First-principles data

Within LAK, ordered Hf0.5Ti0.5Ge (Pmma, #51) (-1.5% biaxial strain in the (001) plane) is found to have a computed E_gap of 0.00 eV.
Hf1 O8 Si2 Sn1 (I-4m2, #119) was studied in DFT-PBEsol, where its computed E_gap equals 2.87 eV.
Within WC, NaCuSe (P4/nmm) (+1% uniaxial strain along [110]) is found to have a computed E_gap of 0.00 eV.
InNbC2 (P63mc) was studied in HSE06@PBE, where its computed E_gap equals 1.19 eV.
Within DFT (LDA), Ga4N3As (Pmm2) (+0.75% shear strain between [010] and [100]) is found to have a computed E_gap of 0.00 eV.
Within DFT-r2SCAN, Hf2 O6 Pb1 Sr1 (Amm2, #38) is found to have a computed E_gap of 3.94 eV.
Within HSE03, Mo2SSe2Te (P3m1) (P3m1 order with 31% unlike pairs) is found to have a computed E_gap of 0.64 eV.
Within PBEsol+D3(BJ), As2 Ga2 P1 Sb1 (Cm, #8) is found to have a computed E_gap of 0.00 eV.
Au2 Cu1 Sn3 (C2/m, #12) (+2% uniaxial strain along [010], other dimensions held) was studied in DFT-PBE, where its computed E_gap equals 0.00 eV.
Within DFT-r2SCAN, Ag3 Cu3 Sn2 (Pm, #6) (+0.75% biaxial strain in the (001) plane) is found to have a computed E_gap of 0.00 eV.
Co1 Ga8 Y2 (P4/mmm, #123) (+1% uniaxial strain along [001]) was studied in DFT-r2SCAN, where its computed E_gap equals 0.00 eV.
C6 Si5 Sn1 (Cm, #8) (-3.6% biaxial strain in the (001) plane) was studied in optB86b-vdW, where its computed E_gap equals 1.77 eV.
S3 Sn1 Sr1 (Pnma, #62) (+4.5% uniaxial strain along [100], other dimensions held) was studied in r²SCAN+rVV10, where its computed E_gap equals 1.18 eV.
HfZrO4 (Pc) (-1% uniaxial strain along [010]) was studied in HSE06@PBE, where its computed E_gap equals 5.92 eV.
In the lab, Y2O3 (Ia-3) shows a band gap of 5.6 eV (approximate value). Within GW (G₀W₀@PBE), Y2O3 (P6/mmm) (started as P-62m) is found to have a computed E_gap of 3.49 eV.
In the lab, In0.5Al0.5N (alloy, wurtzite, P63mc) shows an optical gap of 2.56 eV (film, sputtered on sapphire, degenerate n-type 10^20-10^21 cm-3, Burstein-Moss shifted). ordered In0.5Al0.5N (Cm, #8) (+1.5% uniaxial strain along [100]) was studied in HSE06+D3(BJ), where its computed E_gap equals 2.55 eV.
Within DFT-PBEsol, Ca1 Co4 O8 (R-3m, #166) (+1% uniaxial strain along [0001]) is found to have a computed E_gap of 0.00 eV.
H6 Mg2 Os1 (Fm-3m, #225) (+2% biaxial strain in the (111) plane, other dimensions held) was studied in HSE06@PBE, where its computed E_gap equals 4.55 eV.
Within DFT-PBEsol, ordered Sc0.75In0.25N (P4/mmm, #123) is found to have a computed E_gap of 0.23 eV.
ordered Hf0.75Zr0.25O2 (Cmmm, #65) (at 5 GPa) was studied in DFT-r2SCAN, where its computed E_gap equals 4.04 eV.
When unstrained GeO2 (rutile, P42/mnm) is measured, the band gap is 4.68 eV. Within HSEsol, α-cristobalite germanium dioxide (P41212, #92) (+2% biaxial strain in the (001) plane) is found to have a computed E_gap of 4.84 eV.
When unstrained ZrO2 (tetragonal, P42/nmc) is measured, the band gap is 5.8 eV. t-zirconia (+2.4% biaxial strain in the (001) plane) was studied in HSE06@PBE, where its computed E_gap equals 5.59 eV.
Al4 B1 Ga1 N6 (Cm, #8) was studied in DFT (LDA), where its computed E_gap equals 4.18 eV.
ordered Sn0.125Ge0.125Si0.75 (R3m, #160) (at 1 GPa) was studied in DFT-HSE06, where its computed E_gap equals 0.82 eV.